Computed values

PBEsol predicts that the (100) surface of iridium nickel oxide (Ir2NiO6) in P42/mnm (slab thickness = 8.9 Å) has an average nearest-neighbor distance of 1.911 Å, a distance between the top and bottom atomic planes of the slab of 8.572 Å and a minimum atomic pair distance r_min of 1.882 Å.
PBEsol predicts that the (11-20) surface of Co4ZnGa3 in R-3m (10.0 Å film) has an average nearest-neighbor distance of 2.415 Å, a distance between the top and bottom atomic planes of the slab of 8.363 Å and a minimum atomic pair distance r_min of 2.369 Å.
HSE06+D3 predicts that a 2D sheet of HfS2Se2Ti in C2/m (4 monolayers) has an average nearest-neighbor distance of 2.487 Å, a separation of the outermost nuclei along the surface normal of 21.57 Å and an average layer spacing d_avg of 6.148 Å.
r2SCAN gives the (110) surface of CaLaNiCu in Amm2 (4.3 Å film) an average nearest-neighbor distance of 2.613 Å, a distance between the top and bottom atomic planes of the slab of 3.286 Å and a minimum atomic pair distance r_min of 2.355 Å.
r2SCAN predicts that the (110) surface of ZrIrGa2 in Cmcm (7.7 Å film) has an average nearest-neighbor distance of 2.532 Å, a distance between the top and bottom atomic planes of the slab of 6.375 Å and a minimum atomic pair distance r_min of 2.508 Å.
r2SCAN gives BrCl5Rb2Ru(100) in I4mm (slab thickness = 10.6 Å) an average nearest-neighbor distance of 2.596 Å, a distance between the top and bottom atomic planes of the slab of 10.36 Å and a minimum atomic pair distance r_min of 2.312 Å.
r2SCAN gives the (110) surface of MnPd3Ga2 intermetallic in P4/mmm (slab thickness = 4.4 Å) an average nearest-neighbor distance of 2.631 Å, a distance between the top and bottom atomic planes of the slab of 2.489 Å and a minimum atomic pair distance r_min of 2.616 Å.
r2SCAN predicts that the (110) surface of indium nickel germanide (InNiGe) in F-43m (slab thickness = 6.3 Å) has an average nearest-neighbor distance of 2.520 Å, a distance between the top and bottom atomic planes of the slab of 4.521 Å and a minimum atomic pair distance r_min of 2.463 Å.
r2SCAN gives GaGeN2Ti4(11-20) in P-6m2 (slab thickness = 7.5 Å) an average nearest-neighbor distance of 2.174 Å, a distance between the top and bottom atomic planes of the slab of 6.115 Å and a minimum atomic pair distance r_min of 1.942 Å.
r2SCAN gives the (100) surface of cesium copper selenide (CsCu5Se3) in Pmma (slab thickness = 9.9 Å) an average nearest-neighbor distance of 2.491 Å, a distance between the top and bottom atomic planes of the slab of 9.194 Å and a minimum atomic pair distance r_min of 2.273 Å.
HSE06 gives CdP2Si chalcopyrite(110) (slab thickness = 6.0 Å) an average nearest-neighbor distance of 2.279 Å, a distance between the top and bottom atomic planes of the slab of 4.896 Å and a minimum atomic pair distance r_min of 2.127 Å.
r2SCAN gives the (110) surface of Ca3AgIn2 intermetallic in P4/mmm (slab thickness = 5.2 Å) an average nearest-neighbor distance of 3.109 Å, a distance between the top and bottom atomic planes of the slab of 3.467 Å and a minimum atomic pair distance r_min of 2.962 Å.